Cu (Fm-3m, cubic), W solute atom at the (111) surface, unreconstructed (557) slab with close-packed, square-faceted ledges and 12.4 Å terraces, W as a ledge adatom, 1 per 7.6 Å of ledge by r2SCAN+rVV10 on rescaled PBEsol geometries → atomic magnetic moment of tungsten 2.2 Bohr magnetons